Calculated properties

r2SCAN predicts that tetragonal Ba2IrO4 (space group I4/mmm, no. 139) (remark: the magnetic order is undecided) has a magnetization M of 0.12 μB/atom.